PW91 run on Na2FeO3 (sodium iron oxide) in Cmc2_1, (001) plane strained biaxially by +1% (remark: doubtful: the gap is so narrow that the bands may be inverted) finished: directional harmonic mean hole mass ⟨1/mh*⟩⁻¹ = 1.737 mₑ
r²SCAN run on InScAl2N4 (indium scandium aluminum nitride) in Cm finished: directional harmonic mean hole mass ⟨1/mh*⟩⁻¹ = 1.317 mₑ